Computed values

formula & space group & system & theory & remark & hole mass (harmonic mean over directions) [m_e] \\
\hline
LaYAl$_{2}$O$_{6}$ & I$\bar{4}$2m & uniaxial ε_[001] = -4.5%, ε$_{⊥}$ = 0 & r2SCAN meta-GGA & doubtful & 1.869 \\